Calculated properties

Crystal & Case & Functional & Remark & Result \\
\hline
surface-fluorinated monoclinic ZrO$_2$($\bar{1}$11) (F coverage: 18.0 atoms/nm²) & ligand transfer F* + BCl3 → Cl* + BFCl2, which hands Cl to a top Zr atom (originally bonded to 5 F and 3 O; already with 2 Cl in place of as many F), 1.33 nm² cell & r2SCAN+rVV10 & the starting surface has a lower form; the surface is metastable, as it has a lower form & Bader charge on the reacting Zr atom in the transition state 2.62 e; Bader charge on the reacting F atom in the transition state -0.84 e; Bader charge on the reacting B atom in the transition state 2.17 e; Bader charge on the reacting Cl atom in the transition state -0.62 e \\
β-ZrF4(100) & ligand transfer F* + TiCl4 → Cl* + TiFCl3, which hands Cl to a top Zr atom (originally bonded to 6 F), 1.54 nm² cell & r2SCAN+rVV10 & the saddle may be that of another motion & Bader charge on the reacting Zr atom in the transition state 2.81 e; Bader charge on the reacting F atom in the transition state -0.73 e; Bader charge on the reacting Ti atom in the transition state 2.12 e; Bader charge on the reacting Cl atom in the transition state -0.57 e \\